When Ca$_5$BaO$_6$ (C2/m, monoclinic) is calculated with PBEsol, the ΔE$_f$ is -2.93 eV per atom.
We ran r²SCAN+D3(BJ) on AlPSnS (P3m1) and found that its hole eff. mass (directional harmonic avg.) is 0.420 mₑ, its G$_{Hill}$ is 21.32 GPa, its modulus of elasticity (Hill average) is 52.97 GPa, its C11 is 117.2 GPa and its C12 is 29.60 GPa.
When Pd$_2$PtCo (Pmmm, orthorhombic) is calculated with HSE06, the v$_L$ (polycrystal) is 4.420 km s⁻¹, the speed of sound (shear waves, polycrystal) is 2.095 km s⁻¹ and the θ$_D$ from the mean sound velocity is 287.1 K.
When NiFe$_2$W (P4/mmm, tetragonal) is calculated with r2SCAN, the B$_0$ is 233 GPa.